Computed values

According to DFT (PBE), BeGaIr2 (space group Fm-3m) has a lowest plasma frequency of any direction of 7.33 eV, a highest plasma frequency of any direction of 7.33 eV, a root-mean-square Fermi velocity of 11.29 10⁵ m/s, a resistivity times mean free path of 10.4 10⁻¹⁶ Ω m², a resistivity times mean free path, along the best axis of 10.4 10⁻¹⁶ Ω m² and a resistivity times mean free path, along the worst axis of 10.4 10⁻¹⁶ Ω m². According to DFT (r2SCAN), Hg2K (space group Imma) has a width of the clear window above the lowest plasmon of 0.31 eV, a width of the hyperbolic range of photon energy of 0.01 eV, a chroma C* of 16, a lightness L* of 58, a redness a* of 10 and a yellowness b* of -13. At the DFT (r2SCAN) level, BaGe2Mg3 (space group P4/nmm) shows a volume of 25.1 Å³/atom. According to r2SCAN+rVV10, RaPoO3 (space group R3c) has an energy of formation of -2.00 eV/atom. At the G₀W₀@r2SCAN (with r2SCAN's spin-orbit coupling added) level, CaP2Zn2 (space group P-3m1) shows a theoretical least direct gap by G0W0 with spin-orbit coupling of 2.01 eV and a theoretical excess of the least direct gap over the band gap by G0W0 with spin-orbit coupling of 0.26 eV. At the r2SCAN+rVV10 level, Li4Y3S5 (space group R-3m) shows a volume of 18.1 Å³/atom. According to r2SCAN, averaged at 300 K, ReAlSi (space group Fmm2) has a mean hole mass of 0.31 mₑ. According to DFT (r2SCAN), AsMg2NZn (space group P4/mmm) has a volume of 14.6 Å³/atom.